Ni replacing Cu in AuCu₂InSn₄ (P3̄m1) (site fraction 1/8) was studied in DFT (PBEsol), where its density of states within about 0.4 eV of the Fermi energy equals 0.425 states/eV per atom.